Calculated properties

1. SrGa<sub>2</sub>Al<sub>2</sub> (010) surface [Imm2], 8.9 Å thick film: GGA-PBEsol work function 3.79 eV
2. A7 Sb, neutral interstitial nitrogen, 32-atom host supercell: PBE+D4 density of states within about 0.4 eV of the Fermi level 0.263 states/eV per atom
3. CoCu<sub>2</sub> (111) surface [Fm-3m], 16.0 Å thick film: GGA-PBE (remark: doubtful: the cells may differ in a second way, such as a distortion that only some of them made, so their differences needn't come from the stated change) magnetic moment 0.59 μB per atom
4. Zr<sub>2</sub>CSi (010) surface [Pmc2<sub>1</sub>], 10.1 Å thick film: r²SCAN computed band gap 0.00 eV
5. BaAg<sub>2</sub>S<sub>2</sub> [P-3m1]: GGA-PBE (remark: doubtful: it includes the strain energy of another functional's geometry) formation energy -0.86 eV per atom
6. β-TiCl<sub>3</sub> [P6<sub>3</sub>/mcm]: PBE+D3(BJ) (remark: doubtful) density of states within about 0.4 eV of the Fermi level 0.481 states/eV per atom
7. face-centered cubic Ir, neutral interstitial nitrogen, 27-atom host supercell: GGA-PBE density of states within about 0.4 eV of the Fermi level 0.936 states/eV per atom
8. Cd<sub>2</sub>AsCl (11-20) surface [R3m], 8.8 Å thick film: PBE+D3(BJ) (remark: doubtful: it includes the strain energy of another functional's geometry) surface energy 0.25 J/m²